First-principles data

half-Heusler TiCoSb in F-43m, cubic, -3% uniaxial strain along [110] by r2SCAN-L -> cell volume per atom 16.6 A^3/atom
SrNi<sub>2</sub>Zn<sub>2</sub> in Fmmm, orthorhombic by r2SCAN+rVV10 -> cell volume per atom 17.1 A^3/atom
TiTaRuAl<sub>5</sub> in P4/mmm, tetragonal by SevenNet-l3i5 (machine-learned potential) (remark: without LO-TO splitting) -> maximum zone-center phonon frequency (no LO-TO splitting) 346 cm⁻¹
Mo<sub>4</sub>S<sub>3</sub>SeTe<sub>4</sub> in P3m1, trigonal, -0.8% biaxial strain in the (0001) plane by HSE -> calculated E<sub>g</sub> 0.00 eV